- zinc blende CdTe [F$\bar{4}$3m, cubic], nearest-neighbor V$_{\mathrm{Cd}}$–H$_{\mathrm{i}}$ pair, charge -1, atom: Cd with 4 Te at 2.79 to 2.87 Å, 4.5 Å from the defect: r²SCAN ΔSCF (remark: such values missed their lab check, which had only other elements) E$_B$(Cd 3d) − E$_B$(Cd 3d, perfect crystal) -0.40 eV, initial-state contribution to the Cd 3d core-level shift relative to the perfect crystal -0.40 eV, final-state contribution to the Cd 3d core-level shift relative to the perfect crystal 0.00 eV